Within HISS, the F dopant at the O site of amorphous In-Ga-O with cation ratio In:Ga = 1:1 (O site originally coordinated by two Ga at 1.84 and 1.85 Å and one In at 2.18 Å) (remark: a learned potential made the glass; not checked against measurements; one site in one model) is found to have a Fermi level, counted upwards from the conduction band minimum, at which the ion takes two electrons and parts into a neutral O vacancy and a distant ion (charge +1) of 0.24 eV.